Computed values

compound, space group, functional, Voigt–Reuss–Hill shear modulus [GPa], Hill Young's modulus EH [GPa], elastic stiffness constant C11 [GPa], elastic stiffness constant C12 [GPa], elastic stiffness constant C13 [GPa], elastic stiffness constant C33 [GPa]
rhombohedral CsBiSe2, "R-3m, No. 166", PET-OMAD-S (machine-learned potential), 15.73, 40.44, 51.99, 14.74, 23.99, 55.33